Calculated properties

P-6m2 WN(0001) deposited on P63/mmc MoTe2(0001) by r2SCAN+rVV10 with HSE06 band edges (remark: this method failed a lab check: a barrier's change between two metals on one substrate) => electron barrier 0.53 eV, hole barrier 0.68 eV
I-42d AgGaSe2(110) on I-42d MgSiAs2(110) by r2SCAN+rVV10 => work of separation 1.34 J/m², shortest distance across 2.34 Å, interface dipole 0.21 eV
crystalline HfV on amorphous HfO2 with 7 O/nm² between them by r2SCAN with HSE06 band edges (remark: a learned potential made the glass; doubtful) => hole barrier 4.471 eV
AlP1−xSbx (x = 0.125)/GaAs1−xPx (x = 0.625) heterojunction, strained to Al0.125Ga0.875P (001) by HSE06+SOC => electron barrier from the first layer into the second 0.633 eV, hole barrier from the first layer into the second -0.267 eV, calculated first layer's gap 1.534 eV, calculated second layer's gap 1.899 eV